orthorhombic Sc2HfNi in Cmcm, #63 was studied in r2SCAN meta-GGA, where its volume equals 20.0 Å³ per atom.
Within r2SCAN+U+rVV10, rhombohedral ZnMn3O7 in R-3, #148 is found to have a ΔHf of -1.81 eV per atom.
Within r2SCAN meta-GGA, rhombohedral Li8AuIn2 in R-3m, #166 is found to have a N(EF) with SOC of 0.30 per eV per atom.
gunningite (ZnSO4·H2O) was studied in r2SCAN shifted to the HSE06 gap, where its refractive index (589 nm, 48° from c) equals 1.61, its refractive index at 589 nm for light polarized along b equals 1.62 and its refractive index at 589 nm in a direction 21° from the a axis equals 1.67. Experimentally, it has a refractive index of 1.576 (gunningite, at 589 nm, middle principal value).
Within r2SCAN meta-GGA, MoRh6In in P4/mmm is found to have a density of states at the Fermi level of 0.67 per eV per atom.
triclinic CoTi(PO4)2 in P-1, #2 was studied in r2SCAN+U, where its nearest-neighbour bond length d(P–O) equals 1.49 Å, its nearest-neighbour bond length d(Ti–O) equals 1.89 Å and its nearest-neighbour bond length d(Co–O) equals 1.97 Å.
MnRh2As in Immm was studied in r2SCAN meta-GGA, where its magnetic polarization J equals 0.89 T and its degree of spin polarisation at the Fermi energy equals 40 %.
Within r2SCAN shifted to the HSE06 gap, K2PuF6 in Immm is found to have a refractive index n along [100] at λ = 589 nm of 1.49, a refractive index at 589 nm for light polarized along b of 1.51 and a c-axis refractive index at 589 nm of 1.51.
Within r2SCAN+rVV10, rhombohedral La8PtP3Te4 in R-3m, #166 is found to have a shear modulus of 35.3 GPa, a Young's modulus E of 89.9 GPa, a ν of 0.27, a density ρ of 6.46 g/cm3, a B of 65.7 GPa and an A^U of 1.1.
trigonal KSrLaCl6 in P-31c, #163 was studied in r2SCAN+rVV10, where its average Bader volume of K equals 22.0 Å^3, its average Bader volume of Sr equals 19.0 Å^3, its average Bader volume of La equals 20.9 Å^3 and its average Bader volume of Cl equals 38.2 Å^3.
tetragonal ordered Ba0.5Sr1.5PdO2F2 in P4mm, #99 was studied in r2SCAN meta-GGA, where its density ρ equals 5.76 g/cm3.
Within r2SCAN+U, trigonal AgMgPuCl6 in P-31c, #163 is found to have an onset of opposite-spin states below the top of the valence band of 0.70 eV and a spin splitting between the conduction band edges of 1.43 eV.
tetragonal Cu3GeSe4 in I-42m, #121 was studied in r2SCAN meta-GGA, where its Cu 3d projected DOS at the Fermi level (states/eV per Cu atom) equals 0.56, its Ge 4s projected DOS at the Fermi level (states/eV per Ge atom) equals 0.012, its Ge 4p projected DOS at the Fermi level (states/eV per Ge atom) equals 0.047 and its Se 4p projected DOS at the Fermi level (states/eV per Se atom) equals 0.57.
K2Ca4Si8O21 in P-1 was studied in r2SCAN meta-GGA, where its slope of Eg versus pressure equals 49.0 meV/GPa, its computed change in band gap per unit volumetric strain equals -3.49 eV, its computed volume deformation potential of the minimum direct band gap equals -3.72 eV and its B equals 71.2 GPa.
tetragonal LaAu4Al8Si in I4/mmm, #139 was studied in r2SCAN meta-GGA, where its N(EF) with SOC equals 0.25 per eV per atom.
Within r2SCAN+rVV10, triclinic C14H10O2 in P-1, #2 is found to have a C11 of 17.2 GPa, a C12 of 7.3 GPa, a C13 of 10.4 GPa, a C22 of 22.4 GPa, a C23 of 11.7 GPa and a C33 of 16.4 GPa.